Calculated properties

bare (110) surface of RuAl, ordered monolayer of the amine C6H7N (R-NH2 → RNH2*, R = phenyl), coverage 3.19 molecules nm⁻², 2 per surface cell | rev-vdW-DF2 (remark: this kind of calculation missed its lab check; r2SCAN+rVV10's magnetism here may be an artefact; a ring has leant over, and binds through its carbons) | d_SAM (top uncoated-surface atom to top adsorbate atom, excl. H): 3.9 Å
(001) face of bare monoclinic HfO₂, ordered monolayer of the carboxylic acid C12H25NO2 (R-COOH → RCOO* + H*, R = 11-aminoundecyl, H* on a surface anion), coverage 3.79 molecules nm⁻², 1 per surface cell | rev-vdW-DF2 (remark: this kind of calculation missed its lab check; includes a rearrangement of the surface) | d_SAM (top uncoated-surface atom to top adsorbate atom, excl. H): 11.2 Å
bare (100) surface of TiN, ordered monolayer of the sulfonic acid C6H6O3S (R-SO3H → RSO3* + ½ H2, R = phenyl), coverage 3.2 molecules nm⁻², 2 per surface cell | rev-vdW-DF2 (remark: this kind of calculation missed its lab check) | d_SAM (top uncoated-surface atom to top adsorbate atom, excl. H): 6.0 Å
clean alpha-Al₂O₃ (11̄02), ordered monolayer of the amine C8H19N (R-NH2 → RNH2*, R = octyl), coverage 2.74 molecules nm⁻², 2 per surface cell | rev-vdW-DF2 (remark: this kind of calculation missed its lab check) | d_SAM (top uncoated-surface atom to top adsorbate atom, excl. H): 6.7 Å
(1̄11) face of bare monoclinic ZrO₂, ordered monolayer of the carboxylic acid C12H25NO2 (R-COOH → RCOO* + H*, R = 11-aminoundecyl, H* on a surface anion), coverage 4.51 molecules nm⁻², 2 per surface cell | rev-vdW-DF2 (remark: this kind of calculation missed its lab check) | d_SAM (top uncoated-surface atom to top adsorbate atom, excl. H): 13.1 Å
clean rhodium (111) surface, ordered monolayer of the sulfonic acid C18H38O3S (R-SO3H → RSO3* + ½ H2, R = octadecyl), coverage 4.6 molecules nm⁻², 2 per surface cell | rev-vdW-DF2 (remark: this kind of calculation missed its lab check) | d_SAM (top uncoated-surface atom to top adsorbate atom, excl. H): 20.8 Å
bare rutile SnO₂(110), ordered monolayer of the thiol C11H22S (R-SH → RS* + H*, R = undec-10-enyl, H* on a surface anion), coverage 3.11 molecules nm⁻², 2 per surface cell | rev-vdW-DF2 (remark: this kind of calculation missed its lab check; sensitive to the slab's thickness) | d_SAM (top uncoated-surface atom to top adsorbate atom, excl. H): 8.9 Å
bare (100) surface of ZrN, ordered monolayer of the phosphonic acid C8H19O3P (R-PO(OH)2 → RPO3H* + ½ H2, R = octyl), coverage 3.82 molecules nm⁻², 2 per surface cell | rev-vdW-DF2 (remark: this kind of calculation missed its lab check) | d_SAM (top uncoated-surface atom to top adsorbate atom, excl. H): 10.1 Å